First-principles data

Bi$_{0.625}$Lu$_{0.375}$VO$_{4}$ [I4$_{1}$/amd], random solid solution by HSE → calculated electronic band gap 4.1 eV
ilmenite-type TiSnO3 [R-3], O vacancy by HSE (remark: further charges may be stable) → double donor level (2+/+) above E$_{v}$ 0.80 eV, double donor level (2+/+) below E$_{c}$ 1.09 eV, donor level (+/0) above E$_{v}$ 1.15 eV, donor level (+/0) below E$_{c}$ 0.74 eV